Computed values

2H-stacked MoSe$_2$ (P63/mmc) in which tantalum substitutes for 4.17% of the molybdenum atoms (impurity density 6.7×10²⁰ cm⁻³), layered bulk crystal, periodic neutral dopants, pristine r2SCAN+rVV10 cell, no SOC / HSE06 on r2SCAN+rVV10 geometries (remark: not checked against measurements) / energy of the conduction valley at 0.25 of the way from K to H relative to the band edge (undoped host) 0.170 eV / change on doping in the energy of the conduction valley at 0.25 of the way from K to H relative to the band edge 0.009 eV / depth of the valence valley at K below the valence band edge (undoped host) 0.272 eV / change on doping in the depth of the valence valley at K below the valence band edge -0.038 eV
cyclo[CH(O)CHCHCHCH]_ad + O_ad → cyclo[CCHCH(O)CHCH]_ad + OH_ad on the (110) surface of W / harmonic transition-state theory on RPBE//rev-vdW-DF2 / log10 k$_{fwd}$ (s⁻¹ per site, unit coverages) at 200 °C -3.9 / log10 k$_{fwd}$ (s⁻¹ per site, unit coverages) at 300 °C -0.9 / log10 k$_{fwd}$ (s⁻¹ per site, unit coverages) at 400 °C 1.2 / common logarithm of the rate constant of the back reaction in s⁻¹ per site, at 300 °C and unit coverages 8.5
RuTi (Pm-3m), Mo dissolved, chemical potentials bounded by the elemental phases or spontaneous vacancy formation, competing compounds not considered / PBEsol on r2SCAN geometries (remark: the same calculation in r2SCAN missed its lab check; this route is in doubt) / equilibrium E$_a$ for Ru-vacancy-assisted diffusion from the ground-state site, Ru-rich 7.42 eV / Q (V_Ru mechanism, equilibrium, Ti-rich, from the most stable site) 5.48 eV
Al$_3$Sc (Pm-3m), freestanding 1.18 nm (111) film, slab of 5 atomic layers, ordered F adlayer (3.5 atoms/nm²) on the top surface, 300 K, transport along [10-1] / RPBE on rescaled r2SCAN geometries (remark: not checked against measurements) / Sharvin conductance per unit width 4.73 G₀/nm / G$_{ballistic}$/A 0.307 ×10¹⁵ S/m² / ballistic conductance per unit area normalised by its bulk value 0.547 / bulk-normalized conductivity (CRTA, same τ as bulk) 0.232 / ballistic conductance relative to the clean film along the same crystal direction 0.897
gaseous Re(NH2), name: amidorhenium / binary-encounter-Bethe (BEB) theory on Hartree-Fock orbitals with an ωB97M-V threshold (remark: not checked against measurements; Hartree-Fock's electronic state may differ from DFT's) / σ$_{ion}$ (total, electron impact, 8 eV) 0.150 Å² / σ$_{ion}$ (total, electron impact, 10 eV) 0.691 Å² / σ$_{ion}$ (total, electron impact, 12 eV) 1.40 Å² / σ$_{ion}$ (total, electron impact, 15 eV) 2.65 Å² / σ$_{ion}$ (total, electron impact, 20 eV) 4.48 Å² / σ$_{ion}$ (total, electron impact, 30 eV) 6.68 Å²
Si(100)-(2×1), with one H on each dimer atom, etch step F2(g) → F (on a further Si and a further Si) + F (on the site's own Si), with the surface's Si-Si and Si-Si parted (the first reaction of F2 near the Si-Si dimer bond of (*O)(*Si)(*SiH)SiH; O inserted in one of its back bonds), 1.18 nm² cell / r2SCAN+rVV10 / ZPE(product) − ZPE(separated reactants) 0.06 eV
gaseous Nb(O)H, name: hydridooxoniobium / CCSD(T)//ωB97X-D3(BJ) (remark: not checked against measurements) / vertical IP 7.59 eV / IE_ad 7.56 eV / electron affinity (vertical) 1.07 eV
hydroxylated monoclinic ZrO2(-111), with 4.5 bridging OH per nm², reaction O-H* + Ru(EtCp)2 → O-Ru(EtCp)* + EtCpH (Ru(EtCp)2 = bis(ethylcyclopentadienyl)ruthenium) at a full inhibitor layer of trimethoxy(propyl)silane (bound by Si(nPr)(OMe)3 + H* → SiC5H13O2* + CH4O; 2.3 per nm²), less one molecule per cell,, 1.33 nm² cell / HSE06-D3(BJ)//r2SCAN+rVV10 (remark: not checked against measurements) / ΔE$_{TS}$ (vs. separated reactants) 1.74 eV / energy barrier with respect to the adsorbed state 3.12 eV / ΔE$_{TS}$, inhibited minus uninhibited surface, each at its best site 0.96 eV / reaction energy from the separated reactants to the adsorbed products 1.27 eV / overall reaction energy, separated reactants to separated products 0.88 eV
CHCHCHC* → CCHCHC* + H* step on the Al-terminated γ-TiAl(110) slab / r2SCAN+rVV10//rev-vdW-DF2 (remark: not checked against measurements; the slab's lower magnetic state isn't used) / ΔE$_{rxn}$ (species adsorbed separately) -0.37 eV
gaseous IrHF⁻, triplet, anion of: fluorohydridoiridium / ωB97X-D3(BJ) / ZPE 0.207 eV
SiCl$_3$OC(CH$_3$)(CHC(CH$_3$)(O)) surface species on Co/Si-terminated CoSi(100) / rev-vdW-DF2 (remark: a lower, chelated state may have been missed) / shortest O-Si distance (adsorbate O, surface Si) 1.81 angstrom / shortest C-Co distance (adsorbate C, surface Co) 2.02 angstrom / shortest Cl-Co distance (adsorbate Cl, surface Co) 2.42 angstrom / d$_{max}$(C-C) within the adsorbate 1.51 angstrom / length of the longest C-O bond within the adsorbed species 1.43 angstrom / O–Si bond distance in the adsorbate 1.60 angstrom
clean Ru(0001) surface after uptake of 15.9 Br atoms/nm², removal of one surface atom as RuBr4(g), 0.76 nm² slab cell / rev-vdW-DF2//r2SCAN+rVV10 (remark: not checked against measurements; a rebuilt layer, which a real surface needn't reach; an upper bound; r2SCAN+rVV10's magnetism here may be an artefact) / E$_{removal}$ (easiest site found, any ligands from the surface) 2.23 eV
SiFI$_2$* ⟶ SiFI* + I* dissociation on the mixed Ru/Si-terminated (110) facet of RuSi (CsCl type) / rev-vdW-DF2 (remark: not checked against measurements) / ΔE$_{rxn}$ (species adsorbed separately) 0.08 eV
α-cristobalite SiO2(101) with 4.9 single silanols per nm², reaction OH* + CF3COOH → O2CCF3* + H2O (surface group's replacement), 1.63 nm² cell / RPBE//r2SCAN+rVV10 (remark: not checked against measurements) / energy of adsorption before reaction, with negative values for bound states -0.19 eV / reaction energy ΔE, separated reactants → separated products 0.28 eV / E$_{rxn}$ at the most stable site found (separated products vs. separated reactants) 0.24 eV / reaction energy excluding product desorption (separated reactants to adsorbed products) 0.24 eV / product desorption energy 0.04 eV
a-Al$_2$O$_3$ with an OH site density of 7.2 sites/nm², Hf(NO3)4 adsorbed, in-plane cell area 1.11 nm² / rev-vdW-DF2//r2SCAN+rVV10 (remark: not checked against measurements; includes a surface proton's move; one patch of a glass that a learned potential made; the slab has a lower form) / E$_{ads}$ of the molecule (negative = bound) -2.00 eV
Al$_4$Ca (I4/mmm), stoichiometric composition / RPBE + transition-state theory with r2SCAN vibrations (remark: the same calculation in r2SCAN missed its lab check on diffusion in compounds; a lower path may exist) / E$_a$ of the formula-unit net-transport diffusivity (not tracer) at 300 °C, ⊥ c 2.64 eV / log10[D$_f$.u. (cm² s⁻¹)] for net mass transport, not tracer diffusion, at 100 °C, ⊥ c -37.7 / log10[D$_f$.u. (cm² s⁻¹)] for net mass transport, not tracer diffusion, at 300 °C, ⊥ c -25.2 / log10[D$_f$.u. (cm² s⁻¹)] for net mass transport, not tracer diffusion, at 400 °C, ⊥ c -21.8
trilayer with WS$_2$ outer layers, a MoS$_2$ middle layer and an AbA BaB AbA arrangement, stacking order: bottom → top, anions: uppercase, in-plane lattices: strained to match / r2SCAN+rVV10 (remark: not checked against measurements) / out-of-plane distance between the interfacial atomic planes of layers 1 and 2 from the bottom 3.126 angstrom / out-of-plane distance between the interfacial atomic planes of layers 2 and 3 from the bottom 3.126 angstrom
InGaZnO$_4$ in the amorphous state, O atom (bonded to 2 Ga and 1 Zn; 2.43 Å from the defect) at interstitial H (charge -1; as a hydroxyl; nearest metals Zn at 2.5 Å, Zn at 2.5 Å, Ga at 2.7 Å, In at 2.9 Å and Ga at 3.0 Å) / r2SCAN meta-GGA (remark: such values missed their lab check; a learned potential made the glass; it may ionize in a larger cell; metals trap two of the electrons, and in HSE06 such forms are almost never as stable as charge +1) / ¹⁷O quadrupole coupling constant (C_Q) -5.48 MHz / η (EFG) 0.63
h-BN (P63/mmc), Sr on B's site / r2SCAN+rVV10 with HSE06 band edges (remark: this method missed its lab check on levels) / zero-phonon line for electron capture in charge state 0 3.09 eV / lattice reorganization energy λ (e⁻ capture, initial q = 0) 0.62 eV / mean phonon energy of the q → q − 1 electron-capture transition with q = 0 106 meV / classical NMP barrier (e⁻ capture, initial charge state 0) 2.43 eV / luminescence band width at 300 K for capture of an electron by the defect with charge 0 0.62 eV
polar orthorhombic (Pca21) HfO$_2$ with Sc on 12.5% of the cation sites and Nb on 12.5% of the cation sites, 0 GPa, Hf$_{24}$Sc$_4$Nb$_4$O$_{64}$ quasirandom supercell, single configuration, single domain, 1-axis on the long axis, 3-axis on the polarization vector as defined from cubic fluorite / DFT (PBEsol) (remark: not checked against measurements) / stiffness matrix element C11 360 GPa / stiffness matrix element C22 382 GPa / stiffness matrix element C33 375 GPa / stiffness matrix element C23 124 GPa / stiffness matrix element C13 104 GPa / stiffness matrix element C12 137 GPa
NiAl (Pm-3m), freestanding 0.43 nm (100) film, 3-layer slab, Al-terminated on both sides / r2SCAN meta-GGA (remark: not checked against measurements) / energy ΔE above the bulk crystal at T = 0 K with Al metal as the reservoir for atoms in excess of stoichiometry 0.492 eV atom⁻¹ / nominal-area surface energy γ (0 K, excess atoms at the chemical potential of bulk Al metal) 1.45 J m⁻²
gas-phase DEA pathway from Pd(PF$_3$)$_3$ to the fragment anion PF$_3$⁻ and its neutral counterpart Pd(PF$_3$)$_2$ / B2GP-PLYP-D3(BJ)//ωB97X-D3(BJ) (remark: not checked against measurements) / minimum energy thermochemically required for the reaction at 0 K 1.45 eV
step in which adsorbed CH$_2$C(O)CC(CH)O and adsorbed O react to give adsorbed CH$_2$C(O)CC(C)O and adsorbed OH on Mo(110) / r2SCAN+rVV10//rev-vdW-DF2 (remark: not checked against measurements) / ΔE$_{rxn}$ (species adsorbed separately) 0.74 eV
amorphous HfO2 with 6.7 OH per nm², MoO2Cl2 adsorbed on a full inhibitor layer of acetic acid (bound by AcOH + OH* → C2H3O2* + H2O; 6.7 per nm²), 1.19 nm² cell / r2SCAN+rVV10 (remark: not checked against measurements; one patch of a glass that a learned potential made) / E$_{ads}$ of the molecule (negative = bound) -1.10 eV
amorphous indium gallium zinc oxide with an atomic ratio of In:Ga:Zn = 3:1:2, Ga atom (bonded to 5 O; 3.90 Å from the defect) at an O vacancy holding one H (charge -1; as H on metal; the missing O was bonded to 3 In and 1 Zn; nearest metals In at 1.7 Å, In at 2.1 Å, In at 2.5 Å, In at 2.7 Å and Zn at 3.7 Å) / r2SCAN meta-GGA (remark: such values missed their lab check; a learned potential made the glass; it may ionize in a larger cell; metals trap two of the electrons, and in HSE06 such forms are almost never as stable as charge +1) / ⁷¹Ga NMR quadrupolar coupling parameter C_Q -20.0 MHz / η (EFG) 0.81
neutral He atom interacting with a neutral Bi atom in vacuum, lowest state found, referenced to the free atoms / scalar-relativistic CCSD(T) (remark: not checked against measurements; lacks spin-orbit coupling, which matters here) / pair potential V(r) at r = 0.6 Å 176.5 eV / pair potential V(r) at r = 0.7 Å 109.8 eV / pair potential V(r) at r = 0.8 Å 70.23 eV / pair potential V(r) at r = 0.9 Å 45.41 eV / pair potential V(r) at r = 1 Å 29.63 eV / pair potential V(r) at r = 1.1 Å 19.58 eV
2H-AlN, Fe$_{\mathrm{i}}$, neutral charge state, spin moment 2 μ$_B$, defect density 1×10²⁰ cm⁻³, orientationally averaged / PBEsol (partly with r2SCAN force constants) + T-matrix and Boltzmann transport (remark: the same calculation in r2SCAN missed its lab check; leaves out scattering by the defect's spin or reorientation) / phonon heat conductivity at a temperature of 200 K 172 W m-1 K-1 / phonon heat conductivity at a temperature of 400 K 97.8 W m-1 K-1 / phonon heat conductivity at a temperature of 600 K 70.9 W m-1 K-1
bixbyite In$_2$O$_3$, Ca$_{\mathrm{In}}$, charge +1, spin 1, on the In site with 6 O at a mean 2.18 Å, about Ci symmetry, nucleus: O with 4 In at 2.14 to 2.32 Å, 2.68 Å from the atom with the most spin, mean of 2 alike / HSE06 hybrid DFT (remark: a lower, rearranged state exists) / ¹⁷O A-tensor eigenvalue of smallest magnitude 2.33 MHz / principal component of A(¹⁷O) with the second-largest magnitude 2.62 MHz / largest-magnitude principal value of the ¹⁷O hyperfine tensor -28.6 MHz / core-polarization contribution to the ¹⁷O isotropic hyperfine coupling constant 9.06 MHz
Al6Re (Cmcm), randomly placed Al vacancies, 6.1 per 100 lattice sites, or 7% of the Al sites / r2SCAN on PBEsol geometries (remark: the perfect host distorts too; many defects may have changed form on relaxing; not fully relaxed) / approximate Al share of the projected DOS at the Fermi level 35 % / approximate Re share of the projected DOS at the Fermi level 65 %
gas-phase dissociation TiCl3(NMe2)⁻ → TiCl2(NMe2) + Cl⁻ / ωB97M-V//ωB97X-D3(BJ) (remark: not checked against measurements) / dissociation energy D_0 2.68 eV
amorphous In-Ga-Zn oxide (In:Ga:Zn = 1:1:2), O atom (bonded to 1 In, 1 Ga and 1 Zn; 3.50 Å from the defect) at an O vacancy (charge +2; the missing O was bonded to 2 In and 2 Zn; nearest metals Zn at 2.1 Å, In at 2.1 Å, In at 2.5 Å, Zn at 2.7 Å and Zn at 3.3 Å) / r2SCAN meta-GGA (remark: not checked against measurements; a learned potential made the glass; without the cell's charged background, about 0.2 eV higher per unit of positive charge; with the core hole its sign may differ) / initial-state O 1s core-level shift (CLS) from the mean O binding energy in the defect-free film -0.21 eV / initial-state O 1s core-level shift (CLS) from the same atom's binding energy in the pristine structure -0.03 eV
Hf$_3$P$_2$ (Pnma), r²SCAN geometry, b < c < a setting / HSE06 + Boltzmann transport with a constant relaxation time (remark: the same calculation in r2SCAN missed its lab check on Hall coefficients for a constant mean free path) / ordinary R$_H$ at 295 K (H ∥ a, low-field limit, negative if electron-like) -10.3 ×10⁻¹⁰ m³/C / normal Hall coefficient at 295 K (low field along b, negative for n-type conduction) -33.0 ×10⁻¹⁰ m³/C / 295 K low-field ordinary Hall coefficient (B along c, electrons negative, holes positive) -2.35 ×10⁻¹⁰ m³/C / orientation-averaged normal Hall coefficient at 295 K (low field, negative for n-type conduction) -15.2 ×10⁻¹⁰ m³/C